DFT (r2SCAN) predicts that SiS$_{2}$ (No. 194) (remark: doubtful: it includes the strain energy of another functional's geometry) has an energy relative to the Ibam structure of 626.5 meV/atom.